Within PBEsol, the band of the Si-O stretch of O bonded to Hf and Si (mixed with the Hf-O stretch of O bonded to Hf and Si; one mode per cell) at the reacting site after the step O-HfCl3* + H2S → O-HfCl2(SH)* + HCl (earlier: HfCl4 binds at O-H and loses Cl as HCl) on (101)-oriented alpha-cristobalite SiO₂ with 4.9 Q3 Si-OH surface sites per nm² (cell covering 1.6 square nanometres) (remark: not checked against measurements; the product may have lower forms) is found to have an integrated IR absorption intensity per cell, polarised along the surface normal of 280 km/mol.
The band of the antisymmetric C-H stretch of CH3 bonded to C (2 modes per cell) at the reacting site after the step Pt(MeCp)Me3 → Pt(MeCp)Me2* + Me* on Ru(0001), with a quarter layer of O in hcp hollows (2×2) (1.0 nm² cell) was studied in r2SCAN+rVV10 (remark: not checked against measurements; the product may have lower forms), where its integrated IR absorption intensity per cell, polarised along the surface normal equals 2.5 km/mol.
Within rev-vdW-DF2, the band of the up-and-down vibration of H bonded to three Mo (mixed with the in-plane vibration of H bonded to three Mo; one mode per cell) at the reacting site after the step H2O → OH* + H* (H2O dissociates at a bond to H) on θ_O = 0.5 ML on Mo(110), threefold hollow sites, (2×1) (cell covering 1.1 square nanometres) (remark: not checked against measurements; the product may have lower forms) is found to have an integrated IR absorption intensity per cell, polarised along the surface normal of 1.5 km/mol.
The band of the bend of OH bonded to two Al (the 2nd highest in wavenumber of 4 such; 2 modes per cell) at the reacting site after the step O-H* + MoF6 → O-MoF5* + HF on (0001)-oriented α-Al₂O₃ with a hydroxylated surface (15.3 bridging OH sites/nm²) (cell covering 1.4 square nanometres) was studied in rev-vdW-DF2 (remark: not checked against measurements; the product may have lower forms), where its integrated IR absorption intensity per cell, polarised along the surface normal equals 29 km/mol.